Calculated properties

DFT (r2SCAN) gives YSc5Rh6 in Cmmm a N(E_F) of 0.30 per eV per atom.
DFT (r2SCAN) gives YNi6Sn6 in Immm a N(E_F) of 0.38 per eV per atom.
DFT (r2SCAN) gives LaCu2Al4Si in Pmm2 a N(E_F) of 0.21 per eV per atom.
DFT (r2SCAN) predicts that monoclinic Ti8GeSb2 in C2/m has a N(E_F) of 0.63 per eV per atom.
DFT (r2SCAN) gives hexagonal Al3AuPd2Hf3 in P-62m a N(E_F) of 0.46 per eV per atom.
DFT (r2SCAN) gives Au3SiBi in Imma a N(E_F) of 0.27 per eV per atom.
DFT (r2SCAN) predicts that UCo3 in R-3m has a N(E_F) of 1.06 per eV per atom.
DFT (r2SCAN) predicts that Mo4Mn2Al3C3 in C2/c has a N(E_F) of 0.49 per eV per atom.
DFT (r2SCAN) predicts that Ca3Ga2Sn4 in C2/m has a N(E_F) of 0.21 per eV per atom.
DFT (r2SCAN) gives rhombohedral CoMn3Nb2 in R-3m a N(E_F) of 0.98 per eV per atom.
DFT (r2SCAN) predicts that La6AuAl2 in P-62m has a N(E_F) of 1.19 per eV per atom.
DFT (r2SCAN) gives Ti2IrCu in Cmcm a N(E_F) of 0.56 per eV per atom.